With HSE06 hybrid DFT, we obtain for CoPt4Ni4 (I4/mmm, tetragonal) an electronic density of states near the Fermi level (within about 0.4 eV) of 0.420 states/eV per atom, a spin polarization around the Fermi energy of -28.19 % and a largest local magnetic moment (spin contribution) of 2.353 μ_B.
With HSE06 hybrid DFT, we obtain for MgCd4Se2Te3 (R3m, rhombohedral) a calculated band gap of 1.19 eV.